Simulation summary

Formula; Space group; Case; Theory; Remark; Electron work function [eV]
UCuPO; P4/nmm; (100) surface, 7.4 Å film; DFT (PBEsol); -; 3.70
SrInN; -; (100)-cut slab, about 10 Å thick (on the ordered crystal's own axes), with Tl for the outermost In; hybrid DFT (HSE06); -; 3.08
Ni5AsTe2; I4/mmm; isolated sheet, 2 layers; rMS-RPBEl; -; 4.02
TaRh2; I41/amd; (001) facet, 17.9 Å film; DFT (r2SCAN); -; 4.79
PtNi3Cu2Al4; P3m1; (11-20) facet, 6.0 Å film; DFT (PBEsol); -; 4.73
ScCuIn; P-62m; (10-10) surface, 6.3 Å film; r²SCAN+SOC; -; 3.83
Mg2CuNiGe2; Ibam; (010) surface, 12.3 Å film; r²SCAN+rVV10; -; 3.76
Sr2Pt3Zn6; -; (10-10)-cut slab, about 13 Å thick (on the ordered crystal's own axes), with Ag for the outermost Pt; hybrid DFT (HSE06); -; 3.33
Pd7Ni5; -; (100)-cut slab, about 11 Å thick, with Au for the outermost Ni; hybrid DFT (HSE06); doubtful; 4.84
Hf2MoSi2; P4/mbm; (101) facet, 11.4 Å film; DFT (PBEsol); -; 3.87
Rh2NiAl3; P4/mmm; (110) facet, 8.4 Å film; DFT (r2SCAN); -; 4.85
Fe4Pt3Ni; P4/mmm; (110) facet, 9.4 Å film; DFT (LDA); -; 4.88
CsCu5Se3; Pmma; (100) facet, 19.8 Å film; DFT (PBEsol); -; 4.19
Ca2NiCuSn4; Amm2; (010) facet, 10.9 Å film; r²SCAN+rVV10; -; 3.90
CsBiN; C2/m; (010) surface, 8.1 Å film; HSE12s+SOC; -; 2.21
TiNi2Si3; I4/mmm; (101) facet, 7.3 Å film; r²SCAN+rVV10; -; 4.62